Calculated properties

monoclinic Ga6As3P2Sb in Cm, no. 8, +3% [001] uniaxial strain by DFT (r2SCAN) → median optical excitation energy 3.368 eV, strain energy per atom 7.663 meV atom⁻¹, longitudinal stress in uniaxial tension (+) or compression (−) 3.644 GPa
orthorhombic Cu2ZnSiS4 in Pmn21, no. 31, +1.5% [001] uniaxial strain by DFT (r2SCAN) → median optical excitation energy 6.138 eV, strain energy per atom 1.818 meV atom⁻¹, longitudinal stress in uniaxial tension (+) or compression (−) 2.249 GPa
monoclinic Mg2HgZnS4 in Cm, no. 8 by DFT (LDA) → median optical excitation energy 5.848 eV
monoclinic Pb3Te2Br2 in C2/m, no. 12, ε_biax = +1.5% in the (001) plane by rVV10 → median optical excitation energy 2.796 eV
Al4CO4 in Cmc21, +4.5% shear strain between [010] and [100] by DFT (r2SCAN) → median optical excitation energy 9.760 eV, strain energy per atom 5.164 meV atom⁻¹, shear stress component 2.991 GPa
LiAgAl2Sn2Se8 in Imm2, +1.5% uniaxial strain along [001] by TASK → median optical excitation energy 5.832 eV
BaNiSe2O8 in R-3 by PBE0 (remark: doubtful: the result may have an error that comes from the set-up or the analysis) → median optical excitation energy 13.99 eV
rhombohedral Mg4HgS5 in R-3m, no. 166 by revTPSS → median optical excitation energy 5.901 eV
monoclinic PbTiAs2O8 in C2/m, no. 12 by DFT-PBEsol → median optical excitation energy 6.429 eV, hole conductivity effective mass (directional harmonic mean) 0.962 mₑ
Ca3Ga2O6 in I4/mmm, +2% uniaxial strain along [100] by DFT-PBEsol → median optical excitation energy 8.158 eV, strain energy per atom 0.389 meV atom⁻¹, longitudinal stress in uniaxial tension (+) or compression (−) 0.598 GPa
CSe2 in Cmce by r²SCAN+D3(BJ) → median optical excitation energy 3.598 eV
tetragonal YAlO2S in P4mm, no. 99, ε_biax = -3.6% in the (001) plane by LAK → median optical excitation energy 8.946 eV
Cu2CdSiTe4 in Fmm2 by hybrid DFT (HSE06) → median optical excitation energy 4.655 eV
orthorhombic MgCd2Zn2O5 in F222, no. 22 by hybrid DFT (HSE06) → median optical excitation energy 8.533 eV
cubic AgBC4N4 in P-43m, no. 215, (001)-plane biaxial strain: +1.6%, cell clamped out of plane by GAM → median optical excitation energy 7.780 eV, strain energy per atom 1.060 meV atom⁻¹, direction-averaged in-plane stress σ_ip (positive for tension) 0.844 GPa
monoclinic Mg2PbZnTe4 in Pm, no. 6, +1% [100] uniaxial strain by DFT (r2SCAN) → median optical excitation energy 4.378 eV, strain energy per atom 0.322 meV atom⁻¹, longitudinal stress in uniaxial tension (+) or compression (−) 0.317 GPa
tetragonal perovskite SrSnO3 by mBJ → median optical excitation energy 10.66 eV
tetragonal Ac2HfN2S2 in I4/mmm, no. 139 by mBEEF → median optical excitation energy 6.439 eV
orthorhombic Mg2Cd2SeTe3 in Amm2, no. 38 by DFT (r2SCAN) → median optical excitation energy 5.228 eV
tetragonal CsRb2ReO4 in I-4, no. 82, -3.6% [110] uniaxial strain by DFT-PBEsol → median optical excitation energy 6.753 eV, strain energy per atom 2.926 meV atom⁻¹, longitudinal stress in uniaxial tension (+) or compression (−) -1.182 GPa